{"compound": "TiW3Ta2C6", "space_group": "P4mm", "method": "PBEsol+DMFT", "calculated band gap [eV]": 0.0}
{"compound": "Pt7Zr", "space_group": "Fm-3m", "method": "GGA-PBEsol", "calculated band gap [eV]": 0.0}